V2RbS2O (#123); r2SCAN meta-GGA; calculated density: 3.930 g cm⁻³; mean nearest-neighbor separation: 2.408 Å; a: 3.949 Å; c lattice constant: 7.246 Å; avg. NN distance at the Rb site (22 neighbors): 3.803 Å